First-principles data

Compound; Symmetry; Theory; Result
Mg2RhAu; P4/mmm; PBEsol + spin-orbit coupling; "ħω_p,a 5.1 eV; c-axis plasma frequency 4.7 eV"
CrB-type HfAl; -; PBEsol + spin-orbit coupling; "ħω_p,a 6.2 eV; ωp (E ∥ b) 3.3 eV; c-axis plasma frequency 3.6 eV"
CaMgPd; Pnma; r2SCAN; "plasma frequency ωp 4.6 eV; rms Fermi velocity 0.67 ×10⁶ m/s; D(EF) including both spins 0.40 per eV per atom; electron-phonon coupling parameter λep 0.18; transport e-ph coupling strength (λtr) 0.18; phonon energy at which the cumulative transport electron-phonon coupling reaches half its total 12 meV"
orthorhombic SrPd4B; Pnma; r2SCAN; "plasma frequency ωp 3.3 eV; rms Fermi velocity 0.51 ×10⁶ m/s; Allen–Dynes logarithmically averaged phonon energy 15 meV; Allen–Dynes root-mean-square phonon frequency ω2 26 meV; product λ⟨ω²⟩ of electron-phonon coupling strength and mean-square phonon energy 140 meV²; phonon energy ħω where cumulative λ(ω) reaches λ/2 13 meV"